Computed values

compound & space group & theory & volume per atom [A^3/atom] \\
\hline
monoclinic TiRh3Te6 & C2/m & r2SCAN+rVV10 & 24 \\